| Compound | System | Method | Remark | Result |
|---|---|---|---|---|
| proton bound to O at the 180° domain wall on (100) in tetragonal PbTiO3 | epitaxially strained to SrTiO₃ (a and b fixed), charge state q = +1, defect at fractional coordinates (0, 0.5, 0.5) of the non-polar parent cell, one defect per 65 Å² of wall, planar wall motion | LDA on r²SCAN+rVV10 geometries | not checked against measurements; uncorrected for its images' field, which can attract the wall; may not be converged with the cell's length | barrier for the wall to step through the defect (easier direction) 0.291 eV; barrier for the wall to step through the defect (harder direction) 0.448 eV; highest overall climb for the wall to pass the defect (easier direction) 0.532 eV; highest overall climb for the wall to pass the defect (harder direction) 0.562 eV |
| Te dopant on the Hf site at the 180° (010) domain wall in orthorhombic Pca2_1 Hf₀.₅Zr₀.₅O₂ | X2^- mode changes sign across the DW, polar layers unshifted (locally Pbca), [001] layered cation ordering, q = 0, site (0, 0, 0) in the nonpolar reference cell, 1 defect/53 Å² of DW, DW motion by O shifts across the cation plane | PBEsol on r²SCAN+rVV10 geometries | not checked against measurements | barrier for the wall to step through the defect (easier direction) 0.689 eV; barrier for the wall to step through the defect (harder direction) 0.806 eV; highest overall climb for the wall to pass the defect (easier direction) 0.844 eV; highest overall climb for the wall to pass the defect (harder direction) 0.871 eV; barrier for the same area of wall without the defect 0.729 eV |
| wz-AlN with V_N at the 180° DW on (112̄0) | armchair IDB, q = +3, 1 defect per 107 Å² of wall, rigid planar wall motion | HSE06 on r²SCAN+rVV10 geometries | not checked against measurements; uncorrected for its images' field, which can attract the wall | barrier for the wall to step through the defect (easier direction) 1.642 eV; barrier for the wall to step through the defect (harder direction) 1.643 eV; highest overall climb for the wall to pass the defect (easier direction) 2.437 eV; highest overall climb for the wall to pass the defect (harder direction) 2.642 eV |
| N-for-O substitution at a (112̄0)-plane 180° domain wall in the R3c phase of LiNbO₃ | wall of Y type, charge -1, defect at (0.25, 0.625, 0.875) in the non-polar parent phase's rhombohedral cell, coverage of one defect per 82 Å² of wall | LDA on r²SCAN+rVV10 geometries | not checked against measurements; uncorrected for its images' field, which can attract the wall | barrier for the wall to step through the defect (easier direction) 0.091 eV; barrier for the wall to step through the defect (harder direction) 0.196 eV; highest overall climb for the wall to pass the defect (easier direction) 0.283 eV; highest overall climb for the wall to pass the defect (harder direction) 0.307 eV |
| Y dopant on the Hf site at the 180° (100) domain wall in orthorhombic Pca2_1 HfO₂ | with the tetragonal pattern reversed and the polar layers in register, charge -1, defect at (0, 0, 0) of the non-polar parent's cell, one defect per 51 Å² of wall, wall moving with oxygen crossing the cation plane | HSE06 on r²SCAN+rVV10 geometries | not checked against measurements; uncorrected for its images' field, which can attract the wall | barrier for the wall to step through the defect (easier direction) 0.053 eV; barrier for the wall to step through the defect (harder direction) 0.234 eV; highest overall climb for the wall to pass the defect (easier direction) 0.265 eV; highest overall climb for the wall to pass the defect (harder direction) 0.274 eV |
| Al in place of Hf at the 180° domain wall on (010) in polar orthorhombic (Pca21) Hf0.5Zr0.5O2 | with the tetragonal pattern reversed and the polar layers in register, which is locally Pbca, cations ordered in planes that alternate along c, at +1% biaxial strain across the polar axis, charge -1, defect at (0, 0, 0) of the non-polar parent's cell, one defect per 53 Å² of wall, wall moving with oxygen crossing the cation plane | r²SCAN on r²SCAN+rVV10 geometries | not checked against measurements; uncorrected for its images' field, which can attract the wall | barrier for the wall to step through the defect (easier direction) 0.665 eV; barrier for the wall to step through the defect (harder direction) 0.976 eV; highest overall climb for the wall to pass the defect (easier direction) 1.173 eV; highest overall climb for the wall to pass the defect (harder direction) 1.174 eV |
| O_N substitutional defect at the 180° DW on (101̄0) in wz-AlN | IDB* in the zigzag orientation, +2% equibiaxial strain transverse to the polarization, +1 charge state, 93 Å² of boundary per defect, propagation restricted to a planar wall | HSE06 on r²SCAN+rVV10 geometries | not checked against measurements; uncorrected for its images' field, which can attract the wall | barrier for the wall to step through the defect (easier direction) 2.332 eV; barrier for the wall to step through the defect (harder direction) 2.514 eV; highest overall climb for the wall to pass the defect (easier direction) 2.615 eV; highest overall climb for the wall to pass the defect (harder direction) 2.628 eV |
| Si in place of Al at the 180° domain wall on (10-10) in wurtzite AlN | the zigzag inversion boundary IDB*, charge +1, one defect per 93 Å² of wall, wall moving held flat | r²SCAN+rVV10 | not checked against measurements; uncorrected for its images' field, which can attract the wall | barrier for the wall to step through the defect (easier direction) 3.595 eV; barrier for the wall to step through the defect (harder direction) 3.730 eV; highest overall climb for the wall to pass the defect (easier direction) 3.636 eV; highest overall climb for the wall to pass the defect (harder direction) 3.730 eV |
| Ca in place of Hf at the 180° domain wall on (010) in polar orthorhombic (Pca21) Hf0.5Zr0.5O2 | with the tetragonal pattern reversed and the polar layers in register, which is locally Pbca, cations ordered in planes that alternate along c, charge -2, defect at (0, 0, 0) of the non-polar parent's cell, one defect per 53 Å² of wall, wall moving with oxygen crossing the cation plane | r²SCAN on r²SCAN+rVV10 geometries | not checked against measurements; uncorrected for its images' field, which can attract the wall | barrier for the wall to step through the defect (easier direction) 0.913 eV; barrier for the wall to step through the defect (harder direction) 0.959 eV; highest overall climb for the wall to pass the defect (easier direction) 0.913 eV; highest overall climb for the wall to pass the defect (harder direction) 0.959 eV |
| Ba in place of Hf at the 180° domain wall on (010) in polar orthorhombic (Pca21) Hf0.5Zr0.5O2 | with the tetragonal pattern reversed and the polar layers in register, which is locally Pbca, cations ordered in planes that alternate along c, charge -2, defect at (0, 0, 0) of the non-polar parent's cell, one defect per 53 Å² of wall, wall moving with oxygen crossing the cation plane | LDA on r²SCAN+rVV10 geometries | not checked against measurements; uncorrected for its images' field, which can attract the wall | barrier for the wall to step through the defect (easier direction) 0.577 eV; barrier for the wall to step through the defect (harder direction) 0.716 eV; highest overall climb for the wall to pass the defect (easier direction) 0.919 eV; highest overall climb for the wall to pass the defect (harder direction) 1.065 eV |
| Pb vacancy at the 180° domain wall on (110) in tetragonal PbTiO₃ | under SrTiO₃ epitaxial constraint on a and b, charge state -2, defect at (0, 0, 0) in paraelectric-cell coordinates, wall area per defect 91 Å² | LDA on r²SCAN+rVV10 geometries | not checked against measurements; uncorrected for its images' field, which can attract the wall; may not be converged with the cell's length | barrier for the wall to step through the defect (easier direction) 0.261 eV; barrier for the wall to step through the defect (harder direction) 0.263 eV; highest overall climb for the wall to pass the defect (easier direction) 0.484 eV; highest overall climb for the wall to pass the defect (harder direction) 0.484 eV |
| Ge in place of Ga at the 180° domain wall on (10-10) in wurtzite GaN | the zigzag inversion boundary IDB*, charge +1, one defect per 99 Å² of wall, wall moving held flat | r²SCAN+rVV10 | not checked against measurements; uncorrected for its images' field, which can attract the wall | barrier for the wall to step through the defect (easier direction) 3.562 eV; barrier for the wall to step through the defect (harder direction) 3.704 eV; highest overall climb for the wall to pass the defect (easier direction) 3.598 eV; highest overall climb for the wall to pass the defect (harder direction) 3.704 eV |